crystal  symmetry  system  method  remark  result
ZrO$_2$:Sc (12.5 cat%) in the monoclinic P21/c phase with compensating V_O on 3.12% of sites  -  in-plane cell vectors of the polar phase's (001) plane scaled by +2% biaxial strain, own orientation of lowest energy, one special quasi-random Zr$_{28}$Sc$_4$O$_{62}$ cell  PBEsol  not checked against measurements  one third of the trace of the static dielectric tensor at fixed strain 19.8; strain-clamped static permittivity along the film normal, with both the long axis and the twofold axis in the plane of the film 21.7; mean high-frequency relative permittivity 5.16; lowest principal low-frequency permittivity at constant strain, electronic plus ionic 17.2; intermediate principal value of the clamped static dielectric tensor 20.4; highest principal static relative permittivity at constant strain 21.8
reactant complex of the gas-phase ligand exchange MoO2(acac)2 + BCl3 → MoO2(acac)Cl + BCl2OC(CH3)(CHC(CH3)(O))  -  singlet; acac: acetylacetonate  PBE0-D3(BJ)//ωB97X-D3(BJ) (ωB97X-V for some structures)  not checked against measurements  enthalpy relative to the separated reactants at 298 K -87.1 kJ/mol
clean Si(111)-2×2 with adatoms  -  band of the Si-H stretch of SiH bonded to three Si (mixed with the antisymmetric Ge-H stretch of GeH3 bonded to Si; one mode per cell) at the reacting site after the step GeH4(g) → GeH3* + H* (at an adatom and the nearest rest atom (bare Si and bare Si)), slab model with a cell area of 1.5 nm²  rev-vdW-DF2  not checked against measurements; the product may have lower forms  out-of-plane IR intensity per cell 7.4 km/mol
4H-SiC  P6$_3$mc  $\mathrm{H_{C}}$ defect, 4H, C k site, -1 charge state, off-center H, free-carrier scattering neglected, directionally averaged  PBEsol (partly with r2SCAN force constants) + T-matrix and Boltzmann transport  the same calculation in r2SCAN missed its lab check on dopants that give free carriers; the defect's scattering is probably a little low; from a small supercell, whose images affect the defect strongly; rough, as a distortion around the defect is nearly unstable  300 K lattice thermal conductivity at a defect density of 1E17 cm-3 419 W/mK; κ$_{ph}$ (T = 300 K, n$_{def}$ = 1 × 10¹⁸ cm⁻³) 381 W/mK; phononic thermal conductivity at 300 K with 1 × 10¹⁹ defects per cubic centimetre 256 W/mK; lattice thermal conductivity at 300 K for a defect concentration of 1 × 10²⁰ cm⁻³ 101 W/mK
gas-phase dissociative ionization e⁻ + Zr(NH2)(NMe2)2 → Zr(NH2)(NMe2) + NMe2⁺ (rearranged) + 2 e⁻  -  -  B2GP-PLYP-D3(BJ)//ωB97X-D3(BJ)  not checked against measurements; a ground state's spin is unsure  thermochemical threshold at 0 K 9.85 eV
GaAs  -  $\mathrm{Ga_{As}}$–$\mathrm{Ga_{As}}$, charge -1, spin 1/2, about C1 symmetry, nucleus: Ga with 4 Ga at 2.39 to 2.55 Å, part of the defect and with the most spin  r2SCAN on HSE06 geometries  sensitive to the k-mesh; rough, as it's sensitive to the k-mesh; the isotropic part lacks core polarization; in a test radical the isotropic part was over 25% off the all-electron value  isotropic hyperfine parameter a(⁶⁹Ga) -101 MHz; dipolar hyperfine coupling T(⁶⁹Ga) (A∥ = A$_{iso}$ + 2T) 66.8 MHz
TiN(001)/a-Ta$_2$O$_5$/TiN(001) stack with 5.2 extra O atoms per nm²  -  Ti atom (bonded to 6 N at 1.77 to 2.42 Å; bonded to the added N; 0.3 Å outside the electrode's outer plane) at N on O's site (2.0 Å into the amorphous Ta2O5 from the electrode's outer plane) in a stack  PBEsol ΔSCF on r2SCAN geometries  atoms' shifts narrowly missed their lab check; one small model of the interface  Ti 2p core-level shift relative to the same atom in the defect-free structure -0.55 eV; Ti 2p initial-state shift referenced to the same atom without the defect -0.95 eV; final-state contribution to the Ti 2p core-level shift relative to the same atom without the defect 0.40 eV
reaction Co(tmeda)Cl2* → Co(CH3N(CH2)CH2CH2N(CH3)CH3)Cl2* + H* on Si-terminated CoSi2(111) precovered with 8.1 H per nm²  -  1.49 nm² cell, tmeda: tetramethylethylenediamine  rev-vdW-DF2  the layer has a lower arrangement that the search missed; the barrier may be far too high, as the path may not begin at the reactant's lowest pose  C–H distance in the transition state, breaking bond 1.76 Å; absolute value of the transition-state imaginary frequency, frozen slab 438 cm⁻¹; net QTAIM charge on the adsorbate in the transition state -0.60 e; zero-point vibrational energy correction to the forward reaction barrier -0.22 eV
the gas-phase abstraction GaF3 + SiCl3 → GaF2 + SiCl3F  -  -  CCSD(T)//ωB97X-D3(BJ)  the same calculation in ωB97M-V missed its lab check on activation energies; its basis overbinds saddles with such heavy atoms, so the barrier is probably too low  activation enthalpy at 298 K relative to the separated reactants on the doublet surface -17.6 kJ/mol
product complex in the SiHI$_2$ + NH$_3$ abstraction channel of the gas-phase SiH$_2$I$_2$ + NH$_2$ reaction  -  calculated as a doublet  ωB97M-V//ωB97X-D3(BJ)  not checked against measurements  enthalpy relative to the separated reactants at 298 K -111.2 kJ/mol
amorphous In-Zn-O with In:Zn = 1:3  -  In atom (bonded to 5 O at 2.07 to 2.26 Å), defect-free quenched configuration #7  r2SCAN  such values missed their lab check, which had only other elements; a learned potential made the glass  ¹¹⁵In nuclear quadrupole coupling constant (C_Q) -198 MHz; electric field gradient asymmetry parameter 0.29
reaction of HF$_2$⁻ with the SiGe oxide model cluster Ge(OH)$_3$-OSiH$_3$ in water that breaks the Ge–O bond  -  6 additional explicit H₂O, etchant at 1 mol L⁻¹, associative reaction path  LC-ωPBE-D3(BJ)/SMD//B3LYP-D4  this method missed its lab check; the change with temperature is unreliable  log10 of the per-bond transition state theory rate in s⁻¹ at 80 °C in 1 M etchant 4.8
In-Ga-Zn oxide (amorphous, 5:1:6 metal atomic ratio)  -  Zn atom (bonded to 4 O at 1.98 to 2.05 Å), defect-free quenched configuration #7  r2SCAN  such values missed their lab check; a learned potential made the glass; the sign means little, as η is near 1  nuclear quadrupole coupling constant C_Q of ⁶⁷Zn 13.7 MHz; electric field gradient asymmetry parameter 0.92
clean Ir(111)  -  C atom (in C10H9Co2O4; bonded to O and Co; one of 2 alike) of reacted dicobalt hexacarbonyl tert-butylacetylene (split into C10H9Co2O4 (on Ir), 2 × CO (on Ir) and H (on Ir)), adsorbate coverage of 0.63 per nm²  r2SCAN ΔSCF on r2SCAN+rVV10 geometries  its lab check passed, but had no case like this; other products may be lower  C 1s core-level binding energy relative to E$_F$ (calibrated against one experimental peak) 285.79 eV
monoclinic ZrO$_2$  P2$_1$/c  $\mathrm{Y_{Zr}}$–$\mathrm{Mg_{Zr}}$, charge 0, spin 1/2, about C1 symmetry, nucleus: Zr with 7 O at 2.06 to 2.32 Å, 2.32 Å from the atom with the most spin  HSE06  the isotropic part lacks core polarization  axial hyperfine parameter b of ⁹¹Zr (defined by A∥ = a + 2b) -0.55 MHz
adsorbed CH$_2$CHCCH on Al-terminated Ni$_2$Al$_3$(10$\bar{1}$1)  -  -  r2SCAN+rVV10//rev-vdW-DF2  the same calculation in rev-vdW-DF2 missed its lab check on binding energies  adsorption Gibbs free energy ΔG$_{ads}$(T, p) at T = 200 °C and p = 10 Pa, harmonic approximation -2.47 eV; adsorption Gibbs free energy ΔG$_{ads}$(T, p) at T = 300 °C and p = 10 Pa, harmonic approximation -2.17 eV; adsorption Gibbs free energy ΔG$_{ads}$(T, p) at T = 400 °C and p = 10 Pa, harmonic approximation -1.86 eV